NbPd4Ta (Pmmm) | DFT-r2SCAN | permittivity at 633 nm (ε1): 5.9 | permittivity at 633 nm (ε2): 21
La4Pd12Zn (Im-3m) | DFT-r2SCAN | permittivity at 633 nm (ε1): 11 | permittivity at 633 nm (ε2): 18
MnCoAl2 (I4/mmm) | DFT-r2SCAN | permittivity at 633 nm (ε1): 3.9 | permittivity at 633 nm (ε2): 31
CaMgPt2Sc (I-4m2) | DFT-r2SCAN | permittivity at 633 nm (ε1): 0.25 | permittivity at 633 nm (ε2): 11
Bi2CNi4 (I4/mmm) | DFT-r2SCAN | permittivity at 633 nm (ε1): 0.84 | permittivity at 633 nm (ε2): 26
MgNi2Sn (P63/mmc) | DFT-r2SCAN | permittivity at 633 nm (ε1): -3.2 | permittivity at 633 nm (ε2): 15
MoP2Ru (P6_3/mmc) | DFT-r2SCAN | permittivity at 633 nm (ε1): 6.2 | permittivity at 633 nm (ε2): 19
Y2MgZn2 (Cmmm) | DFT-r2SCAN | permittivity at 633 nm (ε1): -6.3 | permittivity at 633 nm (ε2): 15
SiSn2Ti6 (P-62m) | DFT-r2SCAN | permittivity at 633 nm (ε1): -0.45 | permittivity at 633 nm (ε2): 13
Al2GaNi9 (P4/mmm) | DFT-r2SCAN | permittivity at 633 nm (ε1): -13 | permittivity at 633 nm (ε2): 25
AsBiCo (P2_1/c) | DFT-r2SCAN | permittivity at 633 nm (ε1): 17 | permittivity at 633 nm (ε2): 33
Ge3La2Pd4Zn (P-4m2) | DFT-r2SCAN | permittivity at 633 nm (ε1): -2.8 | permittivity at 633 nm (ε2): 13
Co2O5P (I4_1/amd) | r2SCAN+U | permittivity at 633 nm (ε1): 1.7 | permittivity at 633 nm (ε2): 1.1
Nb12Sn3Zn (Pmmm) | DFT-r2SCAN | permittivity at 633 nm (ε1): -1.7 | permittivity at 633 nm (ε2): 27
Pt8Ru (I4/mmm) | DFT-r2SCAN | permittivity at 633 nm (ε1): -24 | permittivity at 633 nm (ε2): 28
Ni7AlSb2As2 (I4/mmm) | DFT-r2SCAN | permittivity at 633 nm (ε1): -8.6 | permittivity at 633 nm (ε2): 19